r2SCAN meta-GGA run on amorphous Ga-Zn oxide (Ga:Zn = 1:1), Ga atom (bonded to 4 O; 3.42 Å from the defect) at interstitial H (charge -1; as a hydroxyl; nearest metals Zn at 2.4 Å, Zn at 2.4 Å, Zn at 2.6 Å, Zn at 2.7 Å and Zn at 3.2 Å) (remark: such values missed their lab check; a learned potential made the glass; metals trap two of the electrons; includes a lasting rearrangement of the glass) finished: ⁷¹Ga quadrupole coupling constant (C_Q) = 16.0 MHz, asymmetry parameter of the nuclear quadrupole interaction = 0.81
r2SCAN on r2SCAN+rVV10 geometries run on Ir(111) surface with a 1/4 ML (2×2) oxygen overlayer in fcc hollow sites, reacted Cr(CO)6 (split into C4CrO4 (on Ir), CO2 (with O from the slab, with no bond to the surface) and CO (on Ir)), adsorbed at an areal density of 0.98/nm² (remark: other products may be lower) finished: Φ (with adsorbate) = 5.79 eV
r2SCAN meta-GGA run on amorphous mixed oxide of indium, gallium and zinc in the atomic proportions 2:3:1, Ga atom (bonded to 4 O; to 5 O without the defect; 3.89 Å from the defect) at an O vacancy holding two H (charge 0; as two H on metals; the missing O was bonded to 2 In and 2 Ga; nearest metals Ga at 2.2 Å, In at 2.3 Å, In at 2.4 Å, Ga at 2.5 Å and In at 3.4 Å) (remark: not checked against measurements; a learned potential made the glass; with the core hole its sign may differ) finished: Ga 1s binding energy shift in the initial-state approximation, relative to the Ga mean in the pristine film = 0.31 eV, ΔEB(Ga 1s, initial state) with respect to the same site in the defect-free cell = 0.03 eV
HSE06 hybrid DFT run on V_O near the SiO2/Ge(001) interface, 0.4 Å from interface 2 into the Ge, bonded to 2 Ge atoms (remark: one site in one model; one charge is only metastable; this method missed its lab check; includes rebonding) finished: vertical CTL (-1 → 0) referenced to the Ge VBM = -0.08 eV, structural relaxation energy after vertical charging, q = -1 to q = 0 = 1.91 eV, mass-weighted atomic displacement on charge capture or emission, ΔQ (0/-1) = 12.7 amu^½ Å
r2SCAN+rVV10 run on initially bare Mo(100), after adsorbing 15.2 H per nm², 0.79 nm² cell (remark: r2SCAN+rVV10's magnetism here may be an artefact) finished: q_Mo from Bader analysis before modification, averaged over surface Mo that will bond to 3 added H = -0.10 e, ⟨q_Bader⟩ after modification, surface Mo coordinated by 3 added H = 0.54 e, initial mean bond distance to back-bonded Mo neighbors, intact bonds, for surface Mo that takes up 3 added H = 2.713 Å, mean d(Mo–Mo) of intact back bonds, post-modification, surface Mo with 3 added H = 2.851 Å
r2SCAN on r2SCAN+rVV10 geometries run on Ge(100)-(2×1), with one OH and one H on each dimer, and every OH on the same side of the row, surface Ge atom (bonded to 3 Ge, and to Cl of the adsorbate; 1.7 Å below the adsorbate-free surface's top heavy atom) beside reacted HCl (split into Cl (on Ge) and H2O (with OH from the slab, with no bond to the surface)), coverage 0.78 per nm² (remark: other products may be lower) finished: ground-state Bader charge of Ge = 0.42 e, Bader atomic charge q(Ge) in the core-hole final state, hole charge counted = 0.17 e
RPBE ΔSCF on r2SCAN+rVV10 geometries run on adsorbate-free Cu(111), Ir atom (bonded to 5 C, and to 4 Cu of the surface) of intact adsorbed (1,3-cyclohexadiene)(methylcyclopentadienyl)iridium, adsorbed at an areal density of 0.67/nm² (remark: not checked against measurements; partly dissociated, with a bond stretched by over 18%; less sure for a transition metal in a compound) finished: core-level Ir 4f7/2 binding-energy shift (relative to Ir bonded to 9 C in gaseous Ir(MeCp)(chd), after adding the adsorbate-free surface's work function) = -1.31 eV
HSE06 hybrid DFT run on cubic In2O3, Al–Ga complex (Al_In–Ga_In), charge +1, spin 1/2, on the In site with 6 O at a mean 2.18 Å and the In site with 6 O at a mean 2.19 Å, about C1 symmetry, nucleus: O with 1 Al at 2.05 Å, 1 Ga at 2.06 Å and 2 In at 2.30 to 2.36 Å, 2.53 Å from the atom with the most spin finished: ¹⁷O hyperfine coupling (Axx + Ayy + Azz)/3 = -16.8 MHz, ¹⁷O anisotropic HFCC A_aniso (A∥ = A_iso + 2A_aniso) = -19.1 MHz, ¹⁷O quadrupole coupling constant = 4.01 MHz, nuclear quadrupole coupling asymmetry η = 0.69, N↑ − N↓ in the atom's Voronoi cell = 0.113 electrons, net s-electron spin within the atom's projector augmented-wave sphere = 0.003 electrons
r2SCAN meta-GGA run on amorphous In-Ga-Zn oxide (In:Ga:Zn = 3:1:1), O atom (bonded to 1 In and 3 Zn; 3.74 Å from the defect) at interstitial H (charge -1; as a hydroxyl; nearest metals In at 2.3 Å, Zn at 2.3 Å, Zn at 2.6 Å, In at 2.7 Å and In at 2.8 Å) (remark: not checked against measurements; a learned potential made the glass; it may ionize in a larger cell; metals trap two of the electrons, and in HSE06 such forms are almost never as stable as charge +1; without the cell's charged background, about 0.2 eV higher per unit of positive charge; with the core hole its sign may differ) finished: O 1s binding energy shift in the initial-state approximation, relative to the O mean in the pristine film = 0.09 eV, ΔEB(O 1s, initial state) with respect to the same site in the defect-free cell = 0.27 eV
r2SCAN meta-GGA run on polar o-Hf0.5Zr0.5O2 with 6.25% of the cations replaced by Sn, (111)-oriented film, ε = -2% (biaxial), one Hf15Zr15Sn2O64 special quasirandom structure, monodomain, x1 along the long cell axis, x3 along P referenced to fluorite (remark: not checked against measurements) finished: piezoelectric coefficient e33 = -1.86 C/m², piezoelectric coefficient e31 = -1.70 C/m², piezoelectric coefficient e32 = -1.77 C/m², piezoelectric coefficient e15 = -0.24 C/m², piezoelectric coefficient e24 = 0.66 C/m²
G0W0@ωB97X-D3(BJ)//ωB97X-D3(BJ) run on gaseous Pt(OH)(dmap), name: (1-dimethylamino-2-propoxo)(hydroxo)platinum (remark: not checked against measurements) finished: binding energy of the occupied level numbered 7 from the HOMO, degenerate sets counted once = 11.9 eV, binding energy of the occupied level numbered 8 from the HOMO, degenerate sets counted once = 12.8 eV, binding energy of the occupied level numbered 9 from the HOMO, degenerate sets counted once = 13.3 eV, binding energy of the occupied level numbered 10 from the HOMO, degenerate sets counted once = 13.8 eV, binding energy of the occupied level numbered 11 from the HOMO, degenerate sets counted once = 14.2 eV, binding energy of the occupied level numbered 12 from the HOMO, degenerate sets counted once = 14.7 eV
transition-state theory on HSE06-D3(BJ)//r2SCAN+rVV10 with a CCSD(T) cluster correction run on (101) surface of α-cristobalite SiO2 with 4.9 Q³ silanols per nm², reaction O-H* + SiH3Cl → O-SiH3* + HCl (first ligand exchange), 1.63 nm² surface cell (remark: r2SCAN+rVV10 missed its lab check on barriers) finished: log10 of the pseudo-first-order rate constant (s⁻¹) for reaction of a free site with the gas at 1 Torr and 100 °C = -6.1, log10 of the pseudo-first-order rate constant (s⁻¹) for reaction of a free site with the gas at 1 Torr and 200 °C = -4.5, log10 of the pseudo-first-order rate constant (s⁻¹) for reaction of a free site with the gas at 1 Torr and 300 °C = -3.5, log10 of the pseudo-first-order rate constant (s⁻¹) for reaction of a free site with the gas at 1 Torr and 400 °C = -2.8, log10 of the first-order rate constant in s⁻¹ for barrier crossing from the adsorbed state at 100 °C = -0.2, log10 of the first-order rate constant in s⁻¹ for barrier crossing from the adsorbed state at 200 °C = 2.3
r2SCAN ΔSCF on r2SCAN+rVV10 geometries run on bare GaAs(110), surface As atom (bonded to 3 Ga, and to Si of the adsorbate; 0.3 Å below the adsorbate-free surface's top heavy atom) beside the adsorbed product of the step SiH3(NiPr2) → SiH3* + NiPr2*, coverage 0.74 per nm² (remark: its lab check passed, but had no case like this; its calibration, in a metal, may not carry over; the product may have lower forms) finished: binding energy Eb of the arsenic 3d5/2 level with respect to the vacuum level of the surface without adsorbates (calibrated to one measured line) = 46.02 eV
HISS run on wurtzite AlN, Sc–vacancy complex (Sc_Al–Vac_Al), spin-polarized, total moment 1 μB at charge state -2 and 0 μB at charge state -3, not the lowest-energy structure but a metastable one at charge state -2 finished: mass-weighted structural difference ΔQ = (Σ mi ΔR_i²)^½ between charge states -2 and -3 = 1.58 amu^½ Å, maximum atomic displacement between charge states -2 and -3 = 0.19 Å
HSE06 on r2SCAN geometries run on amorphous In-Ga-Zn oxide (In:Ga:Zn = 5:1:6), Zn atom (bonded to 4 O at 1.96 to 2.00 Å), defect-free, quenched sample 6 (remark: such values missed their lab check; a learned potential made the glass) finished: ⁶⁷Zn C_Q = 16.0 MHz
r2SCAN+rVV10 run on an α-In2Se3-type monolayer of AlGaS2Se (S-Al-Se-Ga-S from the bottom), the polar form is the one with its fourfold metal below, in a form with sixfold metals and the middle anion centred (AbCaB), on its own relaxed lattice (remark: not checked against measurements) finished: total energy referenced to the polar state = 2.04 meV per 5-atom cell